Formula & Case & Theory & Remark & EA [eV] \\
\hline
zirconium disulfide & 2D sheet, +2% biaxial strain in its plane & DFT-LDA & - & 5.48 \\
antimony telluride & 2D sheet & GGA-PBEsol & - & 4.13 \\
Ga$_5$SbSe$_9$ & 2D sheet & GGA-PBEsol & doubtful & 4.61 \\
GeScSbSe$_4$ & 2D sheet & DFT-LDA & doubtful & 5.40 \\
Ti$_2$S$_3$Se & 2D sheet, +2% uniaxial strain along a shortest lattice vector, other dimensions held & GGA-PBE & - & 5.92 \\
BiSbSe$_3$ & 2D sheet, -1.2% biaxial strain in its plane & GGA-PBE & - & 4.90 \\
WMoO$_6$ & 2D sheet, +1% uniaxial strain along a shortest lattice vector & revTPSS & doubtful & 6.87 \\
chromium tribromide & 2D sheet, +1% biaxial strain in its plane & GGA-PBE & - & 4.82 \\
HgPSeS$_2$ & 2D sheet & GGA-PBEsol & - & 4.25 \\
BiSb3Te6 & sheet & BLYP & - & 3.81 \\
CoCl2 & sheet, +3.6% biaxial strain in its plane & HSE & - & 4.10 \\
molybdenum disulfide & 2D sheet & HSE & - & 4.00 \\
titanium disulfide & 2D sheet & HSEsol & - & 5.53 \\
germanium selenide & 2D sheet, +0.75% biaxial strain in its plane & GGA-PBE & - & 4.68 \\
Al$_5$InTe$_3$Se$_3$ & 2D sheet & GGA-PBEsol & doubtful & 3.66 \\
WMoS$_4$ & 2D sheet, +1.5% uniaxial strain in its plane, at right angles to a shortest lattice vector, other dimensions held & revPBE+SOC & - & 4.20 \\
Ge$_2$SbScSe$_5$ & 2D sheet, -2% biaxial strain in its plane & GGA-PBEsol & doubtful & 3.97 \\
indium monosulfide & 2D sheet & HSEsol & - & 4.15 \\
HgNiCl$_4$ & 2D sheet & GGA-PBEsol & - & 5.57 \\
HfZr$_2$S$_6$ & 2D sheet, +3% uniaxial strain in its plane, at right angles to a shortest lattice vector & HSE06@PBE & - & 4.77 \\
Hf$_2$N$_2$ClBr & 2D sheet & HSE & doubtful & 4.11 \\
SnMgO$_2$ & 2D sheet, +3% uniaxial strain along a shortest lattice vector, other dimensions held & r²SCAN & doubtful & 0.99 \\